Calculated properties

BaCa$_{2}$Mg$_{2}$Sn$_{2}$(10$\bar{1}$1) surface [R$\bar{3}$m], 8.7 Å thick film | HISS (remark: doubtful: it includes the strain energy of another functional's geometry) | surface energy γ: 0.75 J m⁻²
TiCo$_{2}$Sn(110) surface [P4/mmm], 6.5 Å thick film | PET-OMat-S (machine-learned potential) | surface energy γ: 1.07 J m⁻²
RbHgBr$_{3}$(110) surface [C2/m], 8.3 Å thick film | HSE12s (remark: doubtful: it includes the strain energy of another functional's geometry) | surface energy γ: 0.07 J m⁻²
Ag$_{3}$Ni$_{3}$TeO$_{8}$ [C2/m], neutral silver vacancy (site 2 of 2), pure-element reservoirs, 30-atom supercell | r²SCAN+rVV10 (remark: doubtful: it includes the strain energy of another functional's geometry) | formation energy E$_{f}$: 0.71 eV
MgSc$_{2}$Ge$_{2}$ [P4/mbm] | r²SCAN+D3(BJ)-ATM | mean atomic volume: 19.0 Å³ per atom
1T-PtSe$_{2}$ [P$\bar{3}$m1], magnesium-for-platinum substitution, 1 out of 9 | rVV10 | electronic density of states near the Fermi level (within about 0.4 eV): 0.333 states/eV per atom
Ba$_{3}$Ir$_{4}$In$_{4}$ [I$\bar{4}$2m], neutral nitrogen in an interstitial position, 33-atom host supercell | r2SCAN | largest atomic shift in the host crystal: 0.182 angstrom
ordered Cd$_{0.5}$Hg$_{0.5}$S$_{0.5}$Se$_{0.5}$ [Cm], bismuth-for-sulfur substitution (site 1 of 4), 1 out of 8 | r2SCAN | substitution energy E$_{sub}$: 2.21 eV